When the initial uptake of (2,4-dimethylpentadienyl)(ethylcyclopentadienyl)ruthenium after the inhibitor butanal (100 Pa; a layer with a one-molecule gap in each cell wherever it stays) on clean TiN(100) versus amorphous SiO2 with a surface OH density of 4.1 per nm² (precursor gas at 10 Pa) is calculated with transition-state theory on optB88-vdW//r2SCAN+rVV10 (no better than guessing on published processes) (remark: r2SCAN+rVV10 missed its lab check on sticking probabilities; first steps on ideal surfaces, not a film's selectivity; one patch of a glass that a learned potential made; the slab has a lower form; this approach missed its lab check on selectivity; uptake on SiO2 is rough; uptake on TiN(100) may be too low), the log10 of the uptake rate on TiN(100) over that on SiO2 (250 °C) is -39.4 and the log10 of the uptake rate on TiN(100) over that on SiO2 (350 °C) is -34.1.